Computed values

1. Mg₅Ag₆Sn (Cmmm, orthorhombic): r2SCAN DOS at EF with SOC 0.22 per eV per atom
2. Ba3BiIr2O9 (C2/c): r2SCAN net magnetization 0.00 μB per atom